First-principles data

GaAs (F-43m), ordered alloy with Si on 1 of 8 Ga sites, neutral Ga7SiAs8 cell of symmetry F-43m, in shear on (111) along [11-2], other stresses relaxed | DFT (r2SCAN) | Ga-As bond length (most elongated bond of this type) under a shear strain of 0% 2.478 angstrom | Ga-As bond length (most elongated bond of this type) under a shear strain of 1.4% 2.476 angstrom | Ga-As bond length (most elongated bond of this type) under a shear strain of 3.5% 2.471 angstrom | Ga-As bond length (most elongated bond of this type) under a shear strain of 7% 2.467 angstrom | Ga-As bond length (most elongated bond of this type) under a shear strain of 10.5% 2.465 angstrom | Ga-As bond length (most elongated bond of this type) under a shear strain of 14% 2.470 angstrom